DFT results

MACE-MPA-0 (machine-learned potential) gives HfTaNb2Ni4Si8 (space group I4mm) a mean atomic volume of 14.2 Å^3/atom.